DFT results

Compound & Symmetry & System & Method & Peak relaxation-time-normalized power factor at 300 K with S at least 100 μV K⁻¹ in absolute value [×10¹⁰ W/(m K² s)] \\
\hline
LaAs$_2$P & Pm, no. 6 & p-type transport & HSE06+SOC & 9.1 \\